First-principles data

PET-OMAD-S (machine-learned potential) run on HfSTe (P6_3mc, #186) (remark: doubtful: it includes the strain energy of another functional's geometry) finished: formation energy = -1.19 eV per atom
DFT (PBEsol) run on HfTiZnCu intermetallic (P4mm, #99) finished: formation energy = -0.14 eV per atom